magnesium at the Σ27 (115)[1-10] symmetric tilt boundary in face-centered cubic copper, 1 solute atom per 1.00 nm² | r2SCAN meta-GGA (remark: this method missed its lab check) | energy change on moving the solute from a substitutional site in bulk Cu to the most stable segregation site -0.51 eV
interfacial F in the Cu(111)/Ti-TiN(111) coincidence interface (Ti-terminated TiN), most stable interstitial configuration, interfacial area of 0.66 nm² per solute, 4:3 surface-cell matching, rotated 30°, strains of -2.4% and -2.4% applied to TiN | r2SCAN meta-GGA (remark: not checked against measurements; an idealized interface, with no sites tried inside the TiN) | solute segregation energy, referenced to a substitutional site in bulk Cu (negative values favour segregation) -1.45 eV
F at the Cu(111)/TaN(0001) coincidence interface with N-terminated WC-type TaN, solute occupying the most open Cu site, one per 0.66 nm², surface cells matched 4:3, rotated by 30°, TaN strained -0.6% and -0.6% | r2SCAN meta-GGA (remark: not checked against measurements; an idealized interface, with no sites tried inside the TaN) | solute segregation energy, referenced to a substitutional site in bulk Cu (negative values favour segregation) 0.12 eV